Calculated properties

We ran rev-vdW-DF2 on the decomposition of surface-bound CHCHCHCH to surface-bound CHCHCHC and hydrogen adatom on Mo(110) and found that its C-H distance in the transition state (breaking bond) is 1.53 Å, its magnitude of the transition state's imaginary frequency (rigid slab) is 1038 cm-1, its net Bader charge on the adsorbate in the transition state is -1.73 e and its zero-point correction to the forward barrier is -0.13 eV.

We ran a collision-limit estimate on r2SCAN-D4//PBE0-D3(BJ) on the gas-phase reaction Zr(OMe)4 → Zr(OMe)3 + OMe (remark: not checked against measurements) and found that its log10 of an upper bound on the high-pressure rate constant in s⁻¹ (200 °C) is -28.9, its log10 of an upper bound on the high-pressure rate constant in s⁻¹ (300 °C) is -20.3 and its log10 of an upper bound on the high-pressure rate constant in s⁻¹ (400 °C) is -14.2.

When polar orthorhombic (Pca21) HfO$_2$ with Er on 6.25% of the cation sites and compensating vacancies on 1.56% of the O sites ((111) film at +2% biaxial strain, one quasi-random Hf30Er2O63 cell, single domain, axis 1 the long one and 3 along the polarization as counted from fluorite) is calculated with r²SCAN (remark: not checked against measurements), the elastic constant C44 is 81 GPa, the elastic constant C55 is 49 GPa and the elastic constant C66 is 100 GPa.

When the gas-phase dissociative electron attachment e⁻ + Ru(allyl)I(CO)2 → Ru(allyl)I(CO)⁻ + CO is calculated with ωB97M-V//ωB97X-D3(BJ) (remark: not checked against measurements), the thermochemical threshold energy at 0 K is -0.75 eV.

When an O atom (bonded to 3 Zr at 2.05 to 2.17 Å; 2.3 Å from the defect's centre; 0.8 Å into the amorphous ZrO2 from the interface) at interstitial H (charge -1; 0.1 Å into the amorphous Al2O3 from the interface) in a stack of bilayer of a-ZrO$_2$ on top of a-Al$_2$O$_3$ is calculated with HSE06 ΔSCF (remark: atoms' shifts narrowly missed their lab check; one small model of the interface), the core-level O 1s binding-energy shift (relative to the mean line inside the amorphous ZrO2 without the defect) is -0.15 eV.

When Ru substituting for Ga (RuGa) in wurtzite GaN (P6$_3$mc, No. 186) (charge +1, no free-carrier scattering, 1e20 defects/cm³, averaged over directions) is calculated with PBEsol (partly with r2SCAN force constants) + T-matrix and Boltzmann transport (remark: the same calculation in r2SCAN missed its lab check on dopants that give free carriers; from a small supercell, whose images affect the defect strongly), the lattice thermal conductivity at 300 K (with only the defect's mass change) is 182 W/(m K).

We ran optB88-vdW//rev-vdW-DF2 on AlH3(N(CH3)3) adsorbed on Rh(111) (remark: the same calculation in rev-vdW-DF2 missed its lab check) and found that its adsorption energy (negative if bound) is -3.84 eV and its formation energy (against Al(s), CH4(g), NH3(g) and H2(g)) is -1.45 eV.

When polar orthorhombic (Pca21) Hf$_{0.5}$Zr$_{0.5}$O$_2$ with Sc on 6.25% of the cation sites and compensating vacancies on 1.56% of the O sites ((001) film at -3% biaxial strain, one quasi-random Hf15Zr15Sc2O63 cell) is calculated with DFT-LDA (remark: not checked against measurements), the computed band gap (counting any defect levels) is 3.4 eV.

We ran r2SCAN+rVV10 on an a-HfO$_2$ surface after ligand exchange of 3.3 OH/nm² by F, starting from 6.7 OH/nm² (1.20 nm² cell) (remark: a rebuilt layer, which a real surface needn't reach; one patch of a glass that a learned potential made) and found that its shift of the vacuum level from the unmodified surface (against the potential deep in the slab) is 1.16 eV.

When Y on Sc's site in ScAl7N8 (Cm) (an ordered alloy) is calculated with DD-RSH-CAM, the zero phonon line (electron capture at charge +1) is 4.96 eV, the relaxation energy (electron capture at charge +1) is 0.86 eV, the mean phonon energy (electron capture at charge +1) is 71 meV, the lower bound on the Huang Rhys factor (electron capture at charge +1) is 12.1, the classical barrier to nonradiative capture (electron capture at charge +1) is 4.88 eV and the emission peak if radiative (electron capture at charge +1) is 4.10 eV.

When an O atom (bonded to 1 In, 1 Ga and 1 Zn at 1.85 to 2.19 Å) in amorphous phase of In-Ga-Zn-O with 3:1:2 cation stoichiometry (defect-free, quenched sample 1) is calculated with HSE06 on r2SCAN geometries (remark: such values missed their lab check; a learned potential made the glass; the sign means little, as η is near 1), the quadrupole coupling C_Q of ¹⁷O is 5.02 MHz.

When orthorhombic LuNi (Pnma, No. 62) (r2SCAN structure, axes b < c < a) is calculated with GGA-PBEsol, the ballistic conductance per area (across the (001) plane) is 0.402 ×10¹⁵ S/m², the ballistic conductance per area (across the (100) plane) is 0.559 ×10¹⁵ S/m², the ballistic conductance per area (across the (010) plane) is 0.645 ×10¹⁵ S/m², the ballistic conductance per area (across the (110) plane) is 0.651 ×10¹⁵ S/m², the ballistic conductance per area (across the (101) plane) is 0.472 ×10¹⁵ S/m² and the ballistic conductance per area (across the (011) plane) is 0.562 ×10¹⁵ S/m².

We ran r2SCAN with HSE06 band edges on P substituting for O (PO) in B-Nb$_2$O$_5$ (on the 4e site with 2 Nb neighbours at a mean 1.93 Å) (remark: a lower state may be missing; a charge may not be stable; a further charge may be stable; this method missed its lab check) and found that its highest stable charge is 7 e.

When the aqueous etch step in which H2O, aided by H$_3$PO$_4$, breaks the Si-N bond of SiH-NH at one corner of the silicon nitride model cage Si$_4$(NH)$_6$ with H on the other corners (3 further explicit waters, etchant at 1 mol/L, associative path) is calculated with PBE0-D3(BJ)/SMD//B3LYP-D4 (remark: this method missed its lab check; in ωB97M-V/SMD it lies below a neighboring minimum, so is no barrier from that side), the Gibbs energy of the second transition state relative to the separated reactants (Si-N breaks and H transfer, 25 °C) is -24.3 kJ/mol.

When an O atom (bonded to 3 In and 1 Zn; 2.91 Å from the defect) at an O vacancy holding two H (charge +2; as one H on metal and a hydroxyl; the missing O was bonded to 2 In and 1 Zn; nearest metals In at 2.1 Å, In at 2.1 Å, Zn at 2.6 Å, Zn at 3.6 Å and Zn at 3.6 Å) in InGaZnO$_4$ (amorphous, low density, 5.53 g/cm³) is calculated with LAK on r2SCAN geometries (remark: such values missed their lab check; a learned potential made the glass), the quadrupole coupling C_Q of ¹⁷O is -1.32 MHz.

When a (110)-oriented SrTiO$_3$/SrHfO$_3$ perovskite superlattice (1 and 1 cation planes in turn, stress-free, space group P21, pseudocubic axes a ≤ b) is calculated with DFT-LDA (remark: the same calculation in r2SCAN+rVV10 missed its lab check; the cell is polar, so this may be a frozen ferroelectric's response; omits the quantum motion that keeps real SrTiO3 non-polar), the soft-mode frequency along a is 101 cm-1, the soft-mode frequency along b is 141 cm-1, the soft-mode frequency along c is 137 cm-1, the soft-mode share of the ionic permittivity along a is 0.10, the soft-mode share of the ionic permittivity along b is 0.11 and the soft-mode share of the ionic permittivity along c is 0.15.